Computed values

Calculations on nickel monoaluminide (NiAl) (space group #221) (in compression along [110], other stresses relaxed) with DFT-r2SCAN yield a length of the most stretched Ni–Ni bond at 10% compressive strain of 3.196 Å, a length of the most stretched Ni–Ni bond at 12% compressive strain of 3.283 Å and a length of the most stretched Ni–Ni bond at 14% compressive strain of 3.372 Å. With r2SCAN-D4//ωB97X-D3(BJ), we obtain for the reaction AuBr3(g) → AuBr2(g) + Br(g) (remark: not checked against measurements; includes a large, rough spin-orbit shift) a 0 K bond dissociation energy of 0.96 eV. With PBEsol (partly with r2SCAN force constants) + T-matrix and Boltzmann transport, we obtain for a Cu substitutional on Al in zinc blende aluminum antimonide (charge -2, no free-carrier scattering, 1e20 defects/cm³) (remark: the same calculation in r2SCAN missed its lab check on dopants that give free carriers) a κ_L (300 K, defect mass perturbation only) of 36.1 W m⁻¹ K⁻¹. Calculations on gaseous Zr(SiMe3)Cl3⁻ (doublet, anion of: trichloro(trimethylsilyl)zirconium) with ωB97X-D3(BJ) yield a largest ∠Cl–Zr–Si of 116 deg. Calculations on H2PO4⁻-promoted hydrolytic scission of the Si–N bond of the Si3N4 model cluster Si(OH)3-NHSiH3 in water (3 further explicit waters, etchant at 1 mol/L, associative path) with ωB97M-V/SMD//B3LYP-D4 (remark: this method missed its lab check; the change with temperature is unreliable; ωB97M-V's Si-N barriers are far below those from measured etch rates) yield a ΔG‡(80 °C, largest rise from reactants or any earlier minimum) of 66.4 kJ mol⁻¹, a base-10 logarithm of the per-bond Eyring rate in s⁻¹ at 80 °C and an etchant concentration of 1 mol L⁻¹ of 3.0, a ΔG‡(160 °C, largest rise from reactants or any earlier minimum) of 82.8 kJ mol⁻¹ and a base-10 logarithm of the per-bond Eyring rate in s⁻¹ at 160 °C and an etchant concentration of 1 mol L⁻¹ of 3.0. Calculations on an isolated pair of neutral Zn and Pd atoms (lowest electronic state found, the interaction energy over the bare nuclei's repulsion) with scalar-relativistic r2SCAN (remark: not checked against measurements) yield a screening function φ(1.3 Å) of 0.00237, a screening function φ(1.4 Å) of 0.00155, a screening function φ(1.5 Å) of 0.000984, a screening function φ(1.6 Å) of 0.000588, a screening function φ(1.8 Å) of 0.000127 and a screening function φ(2 Å) of -7.83e-05. With RPBE//r2SCAN+rVV10, we obtain for the reaction BH3(g) → BH2* + H* (dissociative adsorption; BH2 goes to the C atom and H to the Si atom) at an atom of a step's edge and a top atom bonded to it (bare Si and bare C) on otherwise H-terminated 4H-SiC(000-1) with bilayer steps (2.62 nm² cell) (remark: not checked against measurements) an adsorption energy prior to reaction, negative for binding of -1.62 eV and a reaction energy relative to the separated reactants of -2.72 eV. With DFT-r2SCAN, we obtain for amorphous SiOₓ (x = 1.5) containing one interstitial Al atom (charge +2, Fermi level at mid-gap, mean over cells' lowest sites) (remark: not checked against measurements; the glass is a bond-switching model; charge or spin leaves the guest in some cells) a heat of solution relative to bulk Al of 3.70 eV and an incorporation energy relative to an isolated Al atom of 0.11 eV. Calculations on the Σ17(530)[001] STGB in bcc W with RPBE (remark: the same calculation in r2SCAN missed its lab check) yield a specific grain boundary energy of 2.486 J m⁻². With r2SCAN+rVV10, we obtain for the etch step (*Ge)(*GeH)2GeH + HF(g) → (*GeH)2GeHF + *GeH (HF breaking the Ge-Ge back bond) on hydrogen-terminated germanium (110) with one Ge-H bond per top-layer atom (1.36 nm² cell) a Δμ_z per cell (TS − initial surface, z pointing out of the surface) of 0.00 e Å, a net charge on the reacting F atom at the transition state from Hirshfeld population analysis of -0.11 e, a net charge on the reacting H atom at the transition state from Hirshfeld population analysis of 0.08 e and a change Δp in the outward component of the cell's electric dipole moment from the starting surface to the final state with products adsorbed of -0.11 e Å. With DFT-HSE06, we obtain for Bi7Cu4S12 (space group C2/m) (r2SCAN structure, axes b < c < a) a Fermi velocity averaged over the Fermi surface of 5.90 ×10⁵ m/s. Calculations on the reaction EtSH → SEt* + H* (by S-H scission; EtSH = ethanethiol) on a-HfO2 (6.7 OH/nm²) (1.19 nm² cell, gas at 10 Pa) with transition-state theory on r2SCAN+rVV10 (remark: this method missed its lab check on sticking probabilities; one patch of a glass that a learned potential made; other bonds change too; the product can fall back, so it assumes a further step that takes 1 s; with estimated vibrations) yield a lg(r_net / s⁻¹) per site, competing pathways excluded, T = 150 °C of -3.0, a lg(r_net / s⁻¹) per site, competing pathways excluded, T = 250 °C of -5.0, a lg(r_net / s⁻¹) per site, competing pathways excluded, T = 350 °C of -6.3 and a lg(r_net / s⁻¹) per site, competing pathways excluded, T = 450 °C of -7.3. Calculations on a two-atom system of uncharged C and F in free space (lowest electronic state found, spin-unrestricted) with scalar-relativistic r2SCAN yield a ⟨S²⟩ value at R = 0.6 Å of 0.75, a ⟨S²⟩ value at R = 0.7 Å of 0.75, a ⟨S²⟩ value at R = 0.8 Å of 0.75, a ⟨S²⟩ value at R = 0.9 Å of 0.75, a ⟨S²⟩ value at R = 1 Å of 0.75 and a ⟨S²⟩ value at R = 1.1 Å of 0.76. Calculations on H* + RuHF4* → H2* + RuF4* on Al-terminated RuAl(100) with RPBE//rev-vdW-DF2 (remark: this method puts whole depositions too far uphill) yield an energy change of the surface reaction, each species adsorbed on its own of 0.08 eV. With DFT (LDA), we obtain for rs-AlN with 33.3 cation% Ca and 16.7 cation% V (stress-free, one quasi-random Al24Ca16V8N48 cell) (remark: not checked against measurements) a unit-cell edge length a of 4.370 Å. With PBE0-D3(BJ), we obtain for the gas-phase reaction MoCl5(NiPr2) → MoCl5 + NiPr2 a Mo-N bond distance to the departing ligand in the reactant complex of 1.933 Å, a total Wiberg-Mayer bond order to the dissociating ligand of 1.18, a relaxed force constant of the bond that breaks of 201 N/m, a Σq_Bader over the atoms of the leaving ligand, reactant state of -0.01 e and a vertical electronic dissociation energy (unrelaxed fragments) of 278 kJ mol⁻¹. Calculations on H interstitial in amorphous In-Ga-Zn-O (In:Ga:Zn = 1:3:6) (charge +1, as a hydroxyl whose O is bonded to Zn at 2.02 Å, Zn at 2.08 Å, In at 2.46 Å, with the next O 1.76 Å from H) with DFT-r2SCAN (remark: a learned potential made the glass; this method's wavenumbers just missed their lab check) yield a calculated harmonic O-H stretch frequency of 3265 cm^-1, a d_O-H of 0.989 Å and a Bader charge of the hydrogen atom of 0.59 e. With r2SCAN with semicore states, we obtain for the 18 Zn atoms in non-crystalline In–Ga–Zn oxide with [In]:[Ga]:[Zn] = 2:1:1 (defect-free, quenched sample 7) (remark: such values missed their lab check; a learned potential made the glass) an all-site mean magnitude of C_Q (eQV_zz/h) for ⁶⁷Zn of 26.7 MHz, a mean abs(C_Q) of ⁶⁷Zn (14 sites, Zn–O CN = 4) of 24.7 MHz and a mean abs(C_Q) of ⁶⁷Zn (3 sites, Zn–O CN = 5) of 27.1 MHz. With DFT-HSE06, we obtain for an O atom (bonded to 4 Hf at 2.10 to 2.27 Å; 5.4 Å into the orthorhombic HfO2 from the interface) in a stack of o-HfO2(100) on a-Al2O3 (remark: one small model of the interface) a ground-state intrinsic atomic orbital (IAO) charge on the oxygen atom of -0.78 e. With DFT-r2SCAN, we obtain for Nb substituted at the Ti position in non-crystalline TiN (mean over sites) (remark: not checked against measurements; a learned potential made the glass; only 2 sites gave a value; sites were chosen for an easy hop of the host's atom) a solute–vacancy binding energy for an adjacent Ti vacancy (positive = attraction) of 0.01 eV and a vacancy-hop activation energy relative to Ti self-diffusion (migration barrier difference minus binding energy) of 0.52 eV. With DFT-r2SCAN, we obtain for the (22-45) twin boundary in WC-type MoP a r_max of interstitial sites (site centre to nearest nucleus) of 2.13 Å. With DFT-HSE06, we obtain for oxygen vacancy near the a-HfO2/a-InGaZnO4 interface (2.4 Å into the amorphous InGaZnO4 from interface 1, total charge +1, reaction: H in the O vacancy → the vacancy + H on a nearby anion) (remark: one path at one site in one model; the products have a lower arrangement; not checked against measurements) a reverse barrier of 0.54 eV and an energy difference between final and initial states, E_f − E_i of 0.67 eV. With RPBE//rev-vdW-DF2, we obtain for CH3OH adsorbed on the Mo(321) surface (remark: the same calculation in rev-vdW-DF2 missed its lab check on binding energies) a harmonic free energy of adsorption at 10 Pa and 200 °C of 0.74 eV, a harmonic free energy of adsorption at 10 Pa and 300 °C of 0.98 eV and a harmonic free energy of adsorption at 10 Pa and 400 °C of 1.21 eV. Calculations on the model's 32 In atoms bonded to four As in the InAs in a stack of HfO2 on indium-terminated (001) InAs with PBEsol on HSE06 geometries (remark: atoms' shifts narrowly missed their lab check; one small model of the interface) yield an avg. initial-state In 3d CLS vs. mean BE in the InAs interior of 0.00 eV, a lowest initial-state shift ΔE_B of the In 3d level relative to its mean in the interior of the InAs of -0.17 eV and a max. initial-state In 3d CLS (vs. InAs-interior average) of 0.15 eV.